α-quartz silica, C_O-Li_i associate, total magnetization (μB): 2 for q = +1, 1 for q = 0, metastable minimum for q = +1 by r²SCAN (remark: the pair isn't bound at some charges; from an extrapolated curve; such barriers missed their lab check, and real ones can be far lower) => classical hole-capture energy barrier from the crossing of the configuration-coordinate curves, initial charge 0 0.00 eV, nonradiative hole capture barrier in the Marcus approximation, charge state 0 before capture 0.02 eV
monoclinic hafnium oxide in No. 14, Sn_Hf-H_i associate, total magnetic moment 0 μB for q = +1 and 1 μB for q = 0 by HSE06 (remark: one charge is never the lowest (negative U); the host also self-traps holes; such barriers missed their lab check, and real ones can be far lower) => classical hole-capture energy barrier from the crossing of the configuration-coordinate curves, initial charge 0 2.10 eV, nonradiative hole capture barrier in the Marcus approximation, charge state 0 before capture 2.07 eV
2H-aluminum nitride, Be_Al-H_i associate, total magnetic moment 1 μB for q = -1 and 0 μB for q = -2 by DD-r2SCAN (remark: one charge is never the lowest (negative U); the pair isn't bound at some charges; such barriers missed their lab check, and real ones can be far lower) => classical barrier for electron capture at charge state -1 (configuration-coordinate diagram) 0.30 eV, activation barrier for capture of an electron at charge -1, Marcus model 0.47 eV, nonradiative hole capture barrier in the Marcus approximation, charge state -2 before capture 0.59 eV
bixbyite indium oxide, Hf_In-V_O associate, 6-coordinate In site, mean In–O bond length 2.19 Å, spin-only moments 1 μB (charge +2) and 0 μB (charge +1) by DD-r2SCAN (remark: the pair isn't bound at some charges; the host also self-traps holes; such barriers missed their lab check, and real ones can be far lower) => classical hole-capture energy barrier from the crossing of the configuration-coordinate curves, initial charge +1 1.08 eV
cubic yttrium oxide, Hf_Y defect, 6-coordinate Y site, mean Y–O bond length 2.28 Å, spin-only moments 0 μB (charge +1) and 1 μB (charge 0), charge +1 in a higher-lying local minimum by HISS (remark: from an extrapolated curve; such barriers missed their lab check, and real ones can be far lower) => classical barrier for electron capture at charge state +1 (configuration-coordinate diagram) 0.12 eV, activation barrier for capture of an electron at charge +1, Marcus model 0.12 eV
zinc-blende ZnS, N_S defect, total magnetic moment 1 μB for q = +2 and 0 μB for q = +1 by DD-r2SCAN (remark: it has rearranged away from the named sites; such barriers missed their lab check, and real ones can be far lower) => classical hole-capture energy barrier from the crossing of the configuration-coordinate curves, initial charge +1 0.12 eV
magnesium oxide in No. 225, Pd_Mg defect, total magnetic moment 2 μB for q = 0 and 1 μB for q = -1 by HSE06 (remark: from an extrapolated curve; such barriers missed their lab check, and real ones can be far lower) => classical barrier for electron capture at charge state 0 (configuration-coordinate diagram) 0.16 eV
4H-SiC in P63mc, Ge on Si's site next to Ti on Si's site, on the hexagonal site of Si and the quasi-cubic site of Si, net spin 0 μB at charge 0 and 1 μB at charge -1 by HISS (remark: the pair isn't bound at some charges; such barriers missed their lab check, and real ones can be far lower) => classical barrier for electron capture at charge state 0 (configuration-coordinate diagram) 0.02 eV, activation barrier for capture of an electron at charge 0, Marcus model 0.02 eV
rhombohedral LaAlO3 in R-3c, N on O's site, net spin 1 μB at charge +2 and 2 μB at charge +1, in a metastable form at charge +1 by r²SCAN (remark: one charge is never the lowest (negative U); a lower electronic state was found; such barriers missed their lab check, and real ones can be far lower) => classical hole-capture energy barrier from the crossing of the configuration-coordinate curves, initial charge +1 1.44 eV
α-Al2O3 in R-3c, interstitial Cu, net spin 1 μB at charge 0 and 0 μB at charge -1, in a metastable form at charge 0 by DD-r2SCAN (remark: one charge is never the lowest (negative U); one vibration describes it poorly; from an extrapolated curve; such barriers missed their lab check, and real ones can be far lower) => classical barrier for electron capture at charge state 0 (configuration-coordinate diagram) 0.00 eV
tetragonal strontium titanate, V_Ti defect, total magnetic moment 1 μB for q = -3 and 0 μB for q = -4 by r²SCAN (remark: one charge is never the lowest (negative U); one charge would lose its carrier to a band; depends on the cell's size; may include a distortion of the host itself; such barriers missed their lab check, and real ones can be far lower) => classical barrier for electron capture at charge state -3 (configuration-coordinate diagram) 0.11 eV
rutile germanium dioxide in No. 136, W_Ge defect, total magnetic moment 1 μB for q = +1 and 2 μB for q = 0 by DD-r2SCAN (remark: such barriers missed their lab check, and real ones can be far lower) => classical barrier for electron capture at charge state +1 (configuration-coordinate diagram) 0.02 eV, activation barrier for capture of an electron at charge +1, Marcus model 0.02 eV, classical hole-capture energy barrier from the crossing of the configuration-coordinate curves, initial charge 0 2.41 eV, nonradiative hole capture barrier in the Marcus approximation, charge state 0 before capture 2.37 eV
β-silicon nitride, C_Si-Ti_Si associate, total magnetization (μB): 1 for q = -1, 0 for q = -2, metastable minimum for q = -2 by r²SCAN (remark: it has rearranged away from the named sites; a lower electronic state was found; one vibration describes it poorly; such barriers missed their lab check, and real ones can be far lower) => classical barrier for electron capture at charge state -1 (configuration-coordinate diagram) 0.00 eV, activation barrier for capture of an electron at charge -1, Marcus model 0.00 eV, nonradiative hole capture barrier in the Marcus approximation, charge state -2 before capture 0.75 eV
monoclinic gallium oxide, Zr_Ga-V_Ga associate, 4-fold O-coordinated Ga site (mean distance 1.84 Å) and 4-fold O-coordinated Ga site (mean distance 1.84 Å), total magnetic moment 2 μB for q = +2 and 1 μB for q = +1 by r²SCAN (remark: the same atoms are lower as another defect; one charge is never the lowest (negative U); the spin is unsure; the pair isn't bound at some charges; one vibration describes it poorly; the host also self-traps holes; from an extrapolated curve; such barriers missed their lab check, and real ones can be far lower) => classical hole-capture energy barrier from the crossing of the configuration-coordinate curves, initial charge +1 0.23 eV, nonradiative hole capture barrier in the Marcus approximation, charge state +1 before capture 0.27 eV
B4 zinc oxide, Bi_Zn defect, total magnetic moment 1 μB for q = +2 and 0 μB for q = +1 by r²SCAN (remark: one charge would lose its carrier to a band; from an extrapolated curve; such barriers missed their lab check, and real ones can be far lower) => classical barrier for electron capture at charge state +2 (configuration-coordinate diagram) 0.51 eV, activation barrier for capture of an electron at charge +2, Marcus model 0.63 eV, nonradiative hole capture barrier in the Marcus approximation, charge state +1 before capture 0.40 eV
ZB gallium arsenide, Be_Ga-V_As associate, total magnetic moment 1 μB for q = -1 and 0 μB for q = -2 by HSE06 (remark: one charge is never the lowest (negative U); the pair isn't bound at some charges; one vibration describes it poorly; such barriers missed their lab check, and real ones can be far lower) => classical barrier for electron capture at charge state -1 (configuration-coordinate diagram) 0.05 eV, activation barrier for capture of an electron at charge -1, Marcus model 0.02 eV, nonradiative hole capture barrier in the Marcus approximation, charge state -2 before capture 0.24 eV